Simulation summary

the gas-phase protolysis SiH(N(CH3)2)3 + HCl → SiCl(N(CH3)2)3 + H2 by transition-state theory with Eckart tunneling on ωB97M-V//ωB97X-D3(BJ) (remark: this method missed its lab check on rates) -> log₁₀ reaction probability per collision (100 °C, high-pressure limit) -19.7, log₁₀ reaction probability per collision (200 °C, high-pressure limit) -16.4, log₁₀ reaction probability per collision (300 °C, high-pressure limit) -14.2, log₁₀ reaction probability per collision (400 °C, high-pressure limit) -12.6
gas-phase reaction MoCp2 + Si(OH)(NH2)3 → MoH(OSi(NH2)3)Cp2, second reactant: a molecular model of a silanol on nitride; surface modeled: silicon nitride by transition-state theory with Eckart tunneling on ωB97M-V//ωB97X-D3(BJ) (remark: not checked against measurements; needs a change of spin, so may be far slower; another path, which needs no crossing of spins, may set the rate) -> log10 of the fraction of collisions leading to reaction at 100 °C (singlet path, high-pressure limit) -12.8, log10 of the fraction of collisions leading to reaction at 200 °C (singlet path, high-pressure limit) -11.7, log10 of the fraction of collisions leading to reaction at 300 °C (singlet path, high-pressure limit) -10.9, log10 of the fraction of collisions leading to reaction at 400 °C (singlet path, high-pressure limit) -10.3
gas-phase ligand exchange NiH(tmeda)Cl + BH3 → NiH2(tmeda) + BH2Cl, tmeda: tetramethylethylenediamine by transition-state theory with Eckart tunneling on ωB97M-V//ωB97X-D3(BJ) (remark: not checked against measurements; in ωB97M-V at 300 °C it's limited by the products' separation, so only an upper bound; a ground state's spin is unsure; needs a change of spin, so may be far slower; overstated, as the saddle lies below the reactants; the pair may be trapped as a complex) -> log10 of the reactive fraction of collisions (spin-triplet route, 100 °C, infinite-pressure limit) -7.4, log10 of the reactive fraction of collisions (spin-triplet route, 200 °C, infinite-pressure limit) -5.9, log10 of the reactive fraction of collisions (spin-triplet route, 300 °C, infinite-pressure limit) -5.0, log10 of the reactive fraction of collisions (spin-triplet route, 400 °C, infinite-pressure limit) -4.3
gas-phase abstraction Co(EtCp)2 + OH → Co(cyclo[C(CHCH3)CHCHCHCH])(EtCp) + H2O by transition-state theory with Eckart tunneling on ωB97M-V//ωB97X-D3(BJ) (remark: not checked against measurements; overstated, as the saddle lies below the reactants) -> log₁₀ reaction probability per collision (100 °C, high-pressure limit) -0.1, log₁₀ reaction probability per collision (200 °C, high-pressure limit) -0.6, log₁₀ reaction probability per collision (300 °C, high-pressure limit) -1.1, log₁₀ reaction probability per collision (400 °C, high-pressure limit) -1.5
gas-phase formation of MoH(O)₂Br and GeH₃Br from MoO₂Br₂ and GeH₄ via ligand exchange by transition-state theory with Eckart tunneling on ωB97M-V//ωB97X-D3(BJ) (remark: not checked against measurements) -> log₁₀ reaction probability per collision (100 °C, high-pressure limit) -21.0, log₁₀ reaction probability per collision (200 °C, high-pressure limit) -17.4, log₁₀ reaction probability per collision (300 °C, high-pressure limit) -15.0, log₁₀ reaction probability per collision (400 °C, high-pressure limit) -13.4
gas-phase oxidative addition Ir(hfac)(CO)2 + N2H4 → Ir(hfac)(NH2)2(CO)2, hfac: hexafluoroacetylacetonate by transition-state theory with Eckart tunneling on ωB97M-V//ωB97X-D3(BJ) (remark: this method missed its lab check on rates; spin-contaminated; may be far slower at low pressure) -> log₁₀ reaction probability per collision (100 °C, high-pressure limit) -30.7, log₁₀ reaction probability per collision (200 °C, high-pressure limit) -25.3, log₁₀ reaction probability per collision (300 °C, high-pressure limit) -21.8, log₁₀ reaction probability per collision (400 °C, high-pressure limit) -19.3
gas-phase abstraction Co(acac)2 + OH → Co(CH₃C(O)CHC(CH₂)O)(acac) + H₂O, acac: acetylacetonate by transition-state theory with Eckart tunneling on ωB97M-V//ωB97X-D3(BJ) (remark: not checked against measurements) -> log₁₀ reaction probability per collision (100 °C, high-pressure limit) -3.6, log₁₀ reaction probability per collision (200 °C, high-pressure limit) -3.6, log₁₀ reaction probability per collision (300 °C, high-pressure limit) -3.6, log₁₀ reaction probability per collision (400 °C, high-pressure limit) -3.6
reaction of ReCl₅ with HI to form ReCl₄I and HCl in the gas phase by transition-state theory with Eckart tunneling on ωB97M-V//ωB97X-D3(BJ) (ωB97X-V for some structures) (remark: this method missed its lab check on rates; strong spin-orbit coupling is left out) -> log₁₀ reaction probability per collision (100 °C, high-pressure limit) -7.3, log₁₀ reaction probability per collision (200 °C, high-pressure limit) -6.6, log₁₀ reaction probability per collision (300 °C, high-pressure limit) -6.0, log₁₀ reaction probability per collision (400 °C, high-pressure limit) -5.6